DFT results

Calculations on a rhodium atom occupying a cobalt lattice site (RhCo) in calcium cobalt silicide (CaCoSi) [P4/nmm] (site fraction 1/8) with r2SCAN+rVV10 yield a substitution energy of -1.06 eV.

With r²SCAN, we obtain for a tungsten atom occupying a scandium lattice site (WSc) (6-fold site) in intermetallic Sc$_{2}$Ir [Fd$\bar{3}$m] (site fraction 1/16) a substitution energy of 1.06 eV.

Calculations on a mercury atom occupying a boron lattice site (HgB) (site 1 of 2) in ordered In$_{0.5}$Al$_{1.5}$BAs$_{3}$ [P1] (site fraction 1/4) with PET-OMat-S (machine-learned potential) yield a substitution energy of -1.13 eV.

With optPBE-vdW, we obtain for an iron atom occupying a cobalt lattice site (FeCo) in intermetallic Y$_{5}$Co$_{2}$Pt [Fmmm] (site fraction 1/8) (remark: doubtful: it includes the strain energy of another functional's geometry) a substitution energy of 0.48 eV.

With GGA-PBEsol, we obtain for an indium atom occupying an aluminum lattice site (InAl) in intermetallic Ta$_{2}$NiAl$_{3}$ [R$\bar{3}$m] (site fraction 1/12) a substitution energy of 1.51 eV.

Calculations on Hf substituting for La (site 1 of 2) in La3TiPd12 [P4/mmm] (1 in 6) with r²SCAN yield a substitution energy of -0.21 eV.

With r²SCAN, we obtain for a cobalt atom occupying a vanadium lattice site (Co$_\text{V}$) in C15 TaV$_{2}$ (site fraction 1/16) a substitution energy of -1.32 eV.

With SevenNet-l3i5 (machine-learned potential), we obtain for Pd substituting for Ni in CoNi2CuAl4 [R-3m] (1 in 8) a substitution energy of -0.10 eV.

Calculations on an iridium atom occupying a cobalt lattice site (IrCo) in magnesium cobalt germanide (MgCoGe) [P4/nmm] (site fraction 1/8) with LAK (remark: doubtful: it includes the strain energy of another functional's geometry) yield a substitution energy of -1.19 eV.

Calculations on Nb substituting for Zr (next to 3 Ir and 4 P) in Zr2IrP [P-1] (1 in 16) with r2SCAN+SOC (remark: doubtful: it includes the strain energy of another functional's geometry) yield a substitution energy of 1.03 eV.

With r2SCAN+rVV10, we obtain for a titanium atom occupying an indium lattice site (TiIn) in ordered In$_{0.25}$Ga$_{0.25}$Al$_{0.5}$P [Amm2] (site fraction 1/4) a substitution energy of -0.09 eV.

With DFT-LDA, we obtain for Ge substituting for O (site 3 of 4) in Bi2Al4O9 [Pbam] (1 in 18) (remark: doubtful: it includes the strain energy of another functional's geometry) a substitution energy of 9.61 eV.

Calculations on a cadmium atom occupying a silver lattice site (CdAg) in intermetallic AgSn$_{5}$ [Fmmm] (site fraction 1/4) with HSE yield a substitution energy of 0.18 eV.

Calculations on Nb substituting for Sc (8-fold site) in Sc5Si3 [P63/mcm] (1 in 30) with PET-OMat-S (machine-learned potential) yield a substitution energy of 0.45 eV.

Calculations on an indium atom occupying a silver lattice site (InAg) in intermetallic PtAgCu$_{8}$Al$_{2}$ [P1] (site fraction 1/4) with r²SCAN yield a substitution energy of -0.09 eV.

Calculations on a phosphorus atom occupying a nitrogen lattice site (PN) in chalcopyrite ZnSnN$_{2}$ (site fraction 1/16) with r²SCAN yield a substitution energy of 0.93 eV.

With HSE, we obtain for a molybdenum atom occupying a niobium lattice site (MoNb) (6-fold site) in niobium boride (Nb$_{3}$B$_{2}$) [P4/mbm] (site fraction 1/18) a substitution energy of 0.44 eV.

With GGA-PBEsol, we obtain for a niobium atom occupying a tantalum lattice site (NbTa) (site 1 of 2) in intermetallic TaIr$_{3}$ [R$\bar{3}$m] (site fraction 1/12) a substitution energy of 0.24 eV.

Calculations on Mn substituting for Zn (6-fold site) in Zn2Mo3O8 [P63mc] (1 in 4) with DFT-LDA (remark: doubtful: it includes the strain energy of another functional's geometry) yield a substitution energy of -0.10 eV.

Calculations on a hafnium atom occupying a tungsten lattice site (HfW) (5-fold site) in triclinic La$_{2}$W$_{2}$O$_{9}$ (site fraction 1/4) with r2SCAN+D3(BJ) yield a substitution energy of 1.27 eV.

Calculations on a calcium atom occupying a lanthanum lattice site (CaLa) (next to 8 Ge and 4 Pt) in lanthanum platinum germanide (La$_{2}$PtGe$_{3}$) [Pmm2] (site fraction 1/8) with WC (remark: doubtful: it includes the strain energy of another functional's geometry) yield a substitution energy of 0.66 eV.

With r²SCAN, we obtain for a nickel atom occupying a platinum lattice site (NiPt) in intermetallic SrPt$_{2}$Cd$_{4}$ [P4$_{2}$/mnm] (site fraction 1/8) a substitution energy of 1.53 eV.

Calculations on a lead atom occupying a tantalum lattice site (PbTa) in tantalum nitride (Ta$_{4}$N$_{5}$) [I4/m] (site fraction 1/16) with r²SCAN yield a substitution energy of 7.34 eV.

Calculations on Sc incorporated on the Hg sublattice in mercury(II) telluride [P3₂21] (1 in 12) with r²SCAN (remark: doubtful) yield a substitution energy of -2.03 eV.